Relaxed structures from a DFT study of these cases:
- solid Co(phen)(acac)2; molecular crystal
- gaseous Co(phen)(acac)2

They can include metastable forms, forms that only their symmetry keeps from distorting, and reference structures, such as a clean host or a free molecule. Many lattices were held, and may come from another functional.

The crystal (CoC22H22N2O4, net moment 12 μB), relaxed in rev-vdW-DF2 with the lattice free:
{"group": "Pbcn", "cell": {"a": 15.464, "b": 10.204, "c": 12.377}, "sites": [["C", "8d", 0.0199, 0.2728, 0.1978], ["C", "8d", 0.02, 0.4862, 0.7007], ["C", "8d", 0.0409, 0.3934, 0.1471], ["C", "8d", 0.0715, 0.151, 0.0537], ["C", "8d", 0.0812, 0.3864, 0.0447], ["C", "8d", 0.0959, 0.2654, 0.998], ["C", "8d", 0.1282, 0.166, 0.6262], ["C", "8d", 0.1477, 0.2394, 0.523], ["C", "8d", 0.1898, 0.0494, 0.7862], ["C", "8d", 0.1973, 0.1306, 0.6945], ["C", "8d", 0.2287, 0.4917, 0.3444], ["Co", "4c", 0, 0.0062, 0.75], ["H", "8d", 0.0356, 0.3931, 0.6617], ["H", "8d", 0.0805, 0.0548, 0.0166], ["H", "8d", 0.0971, 0.3129, 0.5077], ["H", "8d", 0.099, 0.4766, 0.0028], ["H", "8d", 0.1242, 0.2561, 0.9175], ["H", "8d", 0.1454, 0.17, 0.4544], ["H", "8d", 0.1745, 0.4243, 0.3291], ["H", "8d", 0.2097, 0.4098, 0.8155], ["H", "8d", 0.2116, 0.2865, 0.5249], ["H", "8d", 0.2379, 0.3374, 0.1714], ["H", "8d", 0.2411, 0.4989, 0.4317], ["N", "8d", 0.0354, 0.1541, 0.1514], ["O", "8d", 0.0488, 0.1352, 0.642], ["O", "8d", 0.119, 0.0021, 0.8234]]}

A free molecule (22 C, 1 Co, 22 H, 2 N and 4 O atoms, net moment 3 μB), relaxed in rev-vdW-DF2:
51
pbc="F F F"
H 2.124 -5.454 -1.654
H 0.535 -4.958 -3.482
H 3.235 -4.733 0.54
H -1.169 -3.357 -4.531
H 3.441 -2.983 2.329
H -2.382 -1.163 -4.375
H -3.487 1.76 2.342
H 2.001 4.057 0.528
H 2.06 -0.884 2.157
H -1.925 0.355 -2.417
H -2.115 4.168 0.294
H -3.672 3.694 1.049
H -3.375 3.416 -0.697
H -3.666 -0.12 3.698
H -2.072 -0.908 3.931
H -3.279 -1.673 2.885
H 0.22 3.249 3.365
H 1.662 4.176 2.833
H 1.839 2.597 3.663
H 2.635 4.156 -1.708
H 1.463 3.293 -2.754
H 3.049 2.571 -2.442
O -1.431 1.66 -0.272
O -1.405 -0.642 1.352
O 0.693 1.231 1.698
O 1.255 1.229 -1.063
C 1.559 -4.518 -1.656
C 0.679 -4.244 -2.667
C 2.651 -3.811 0.496
C -0.995 -2.675 -3.695
C 2.766 -2.844 1.484
C -1.665 -1.464 -3.609
C -2.725 1.317 1.7
C 1.612 3.041 0.451
C 1.764 -3.595 -0.579
C -0.073 -3.024 -2.687
C 2.002 -1.669 1.399
C -1.42 -0.609 -2.522
C 1.034 -2.38 -0.578
C 0.11 -2.097 -1.631
C -2.308 2.055 0.576
C -2.283 0.016 2.012
C 1.164 2.421 1.632
C 1.662 2.416 -0.812
N 1.159 -1.437 0.393
N -0.558 -0.916 -1.553
C -2.916 3.412 0.305
C -2.875 -0.7 3.205
C 1.235 3.171 2.943
C 2.244 3.169 -1.988
Co -0.058 0.227 0.112
